Computed values

Crystal	Space group	Case	Functional	Remark	Surface energy per unit area [J m⁻²]
ThCr2Si2-type BaRh2As2	I4/mmm	(101) surface, 7.7 Å film	GGA-PBEsol	-	0.91
TaNi3	R-3m	(0001) surface, 12.8 Å film	r2SCAN meta-GGA	-	2.38
Fr4RbBr5	Immm	(010) surface, 14.5 Å film	r2SCAN meta-GGA	-	0.09
FrK2CrO4	I-42m	(100) surface, 12.7 Å film	GGA-PBEsol	-	0.31
hafnium tantalum germanide HfTa2Ge2	P4/mbm	(100) surface plane, 13.9 Å thick film	GGA-PBEsol	-	2.46
intermetallic MgYSc2Zn4(10-10) surface	R-3m	5.4 Å thick film	HSE06 hybrid DFT	doubtful: it includes the strain energy of another functional's geometry	1.16
intermetallic Ag2In3(100) surface	P4/mbm	7.5 Å thick film	vdW-DF-cx	doubtful: it includes the strain energy of another functional's geometry	0.71
Sc2FeCo3	P63/mmc	(10-10) surface, 4.2 Å film	GGA-PBEsol	-	2.15